Simulation summary

Q: What does GGA-PBEsol give for Ti substituting for Ta in TaRhAl2 (P4/mmm) (1 in 8)?
A: The DOS near E<sub>F</sub> (about ±0.4 eV) is 0.335 states/eV per atom.

Task: estimate the DFT-LDA result for an arsenic substitutional on silicon (As<sub>Si</sub>) in orthorhombic Ca<sub>4</sub>Al<sub>3</sub>Si (Pmm2, orthorhombic) (on 1 of 4 sublattice sites).
Answer: DOS near E<sub>F</sub> (about ±0.4 eV) 0.615 states/eV per atom

Task: estimate the r²SCAN result for a sulfur substitutional on selenium (S<sub>Se</sub>) (site 2 of 3) in trigonal TiMoSe<sub>3</sub>Te (P3m1, trigonal) (on 1 of 12 sublattice sites).
Answer: DOS near E<sub>F</sub> (about ±0.4 eV) 0.334 states/eV per atom

Task: estimate the HSE result for a magnesium substitutional on zinc (Mg<sub>Zn</sub>) (site 2 of 2) in rhombohedral Y<sub>4</sub>Zn<sub>3</sub>Al (R-3m, rhombohedral) (with 8.33% magnesium).
Answer: DOS near E<sub>F</sub> (about ±0.4 eV) 0.583 states/eV per atom

Task: estimate the HSE result for a neutral magnesium-on-lanthanum antisite defect (Mg<sub>La</sub>) in tetragonal MgLaSn<sub>6</sub> (P4/mmm, tetragonal) (periodic cell with 32 atoms).
Answer: DOS near E<sub>F</sub> (about ±0.4 eV) 0.396 states/eV per atom

Task: estimate the GGA-PBEsol result for hexagonal Ta<sub>3</sub>V<sub>3</sub>Si<sub>2</sub>Ge (P-6, hexagonal).
Answer: DOS near E<sub>F</sub> (about ±0.4 eV) 0.867 states/eV per atom, electron spin polarization in an energy window around E<sub>F</sub> -4.14 %, Hill shear modulus 95.52 GPa, Young's modulus (Voigt–Reuss–Hill average) 248.4 GPa, largest normal-mode wavenumber at the simulation cell's Brillouin-zone center 463.7 1/cm and maximum atom-resolved spin moment 0.432 μ_B

Q: What does HSE12s give for triclinic HfTi<sub>5</sub>Te<sub>18</sub> (P1, triclinic)?
A: The DOS near E<sub>F</sub> (about ±0.4 eV) is 0.281 states/eV per atom.

Q: What does SCAN+rVV10 give for cubic ScRhPtZn (F-43m, cubic) (remark: doubtful)?
A: The DOS near E<sub>F</sub> (about ±0.4 eV) is 0.345 states/eV per atom.

Task: estimate the r²SCAN+SOC result for hexagonal TaNbInC (P-6m2, hexagonal).
Answer: DOS near E<sub>F</sub> (about ±0.4 eV) 0.404 states/eV per atom

Q: What does mBEEF give for Y2HfRh2 (P4/mbm)?
A: The DOS near E<sub>F</sub> (about ±0.4 eV) is 0.753 states/eV per atom.

Task: estimate the r²SCAN-L result for a germanium substitutional on silicon (Ge<sub>Si</sub>) (next to 5 Si, 1 V and 4 W) in tetragonal VWSi<sub>4</sub> (P4/mmm, tetragonal) (on 1 of 16 sublattice sites).
Answer: DOS near E<sub>F</sub> (about ±0.4 eV) 0.306 states/eV per atom

Task: estimate the r²SCAN result for a neutral nickel-on-niobium antisite defect (Ni<sub>Nb</sub>) in cubic Nb<sub>6</sub>NiAu (Pm-3, cubic) (periodic cell with 32 atoms).
Answer: DOS near E<sub>F</sub> (about ±0.4 eV) 1.067 states/eV per atom

Task: estimate the HSE result for a sulfur substitutional on nitrogen (S<sub>N</sub>) (site 5 of 6) in trigonal Hf<sub>3</sub>Zr<sub>2</sub>TaN<sub>6</sub> (P3m1, trigonal) (on 1 of 24 sublattice sites).
Answer: DOS near E<sub>F</sub> (about ±0.4 eV) 0.218 states/eV per atom

Q: What does WC give for Au5Sn (C2/m)?
A: The DOS near E<sub>F</sub> (about ±0.4 eV) is 0.297 states/eV per atom.

Task: estimate the GGA-PBEsol result for a boron substitutional on carbon (B<sub>C</sub>) in hexagonal Hf<sub>4</sub>GeC<sub>2</sub>P (P-6m2, hexagonal) (on 1 of 8 sublattice sites).
Answer: DOS near E<sub>F</sub> (about ±0.4 eV) 0.322 states/eV per atom

Task: estimate the GGA-PBEsol result for a neutral gold-on-magnesium antisite defect (Au<sub>Mg</sub>) (next to 2 Au and 10 Mg) in cubic Mg<sub>7</sub>Au (Fm-3m, cubic) (periodic cell with 64 atoms) (remark: doubtful).
Answer: DOS near E<sub>F</sub> (about ±0.4 eV) 0.478 states/eV per atom

Task: estimate the vdW-DF-C09 result for a niobium substitutional on cobalt (Nb<sub>Co</sub>) in trigonal Co<sub>2</sub>AlSi<sub>2</sub> (P-3m1, trigonal) (on 1 of 12 sublattice sites).
Answer: DOS near E<sub>F</sub> (about ±0.4 eV) 0.319 states/eV per atom

Task: estimate the r²SCAN result for orthorhombic SrCa<sub>3</sub>MgZn<sub>3</sub> (Fmmm, orthorhombic).
Answer: DOS near E<sub>F</sub> (about ±0.4 eV) 0.726 states/eV per atom and mixing energy relative to Sr<sub>4</sub>MgZn<sub>3</sub> and Ca<sub>4</sub>MgZn<sub>3</sub> in the I4/mmm structure 10.63 meV atom⁻¹

Q: What does DFT-LDA give for a nitrogen substitutional on phosphorus (N<sub>P</sub>) in rhombohedral ordered ScP<sub>0.5</sub>As<sub>0.5</sub> (R-3m, rhombohedral) (on 1 of 13 sublattice sites)?
A: The DOS near E<sub>F</sub> (about ±0.4 eV) is 0.170 states/eV per atom.

Task: estimate the HSE12 result for a zinc substitutional on aluminum (Zn<sub>Al</sub>) (next to 6 Al, 3 Ta and 3 Zr) in trigonal Zr<sub>3</sub>Ta<sub>3</sub>Al<sub>2</sub>C<sub>4</sub> (P3m1, trigonal) (on 1 of 6 sublattice sites).
Answer: DOS near E<sub>F</sub> (about ±0.4 eV) 0.254 states/eV per atom

Q: What does rVV10 give for a neutral Mo vacancy (site 3 of 3) in TiMo3Te8 (Pmm2) (24-atom cell)?
A: The DOS near E<sub>F</sub> (about ±0.4 eV) is 0.456 states/eV per atom.

Task: estimate the OFR2 result for cubic MgRh<sub>2</sub>In (Fm-3m, cubic).
Answer: DOS near E<sub>F</sub> (about ±0.4 eV) 0.354 states/eV per atom

Q: What does BEEF-vdW give for an indium substitutional on gallium (In<sub>Ga</sub>) in tetragonal CaRh<sub>2</sub>GaSi (I4mm, tetragonal) (on 1 of 5 sublattice sites)?
A: The DOS near E<sub>F</sub> (about ±0.4 eV) is 0.418 states/eV per atom.

Q: What does rVV10 give for a neutral selenium vacancy defect (v<sub>Se</sub>) (site 3 of 5) in trigonal ZrPt<sub>3</sub>Se<sub>5</sub>Te<sub>3</sub> (P3m1, trigonal) (periodic cell with 36 atoms)?
A: The DOS near E<sub>F</sub> (about ±0.4 eV) is 0.423 states/eV per atom.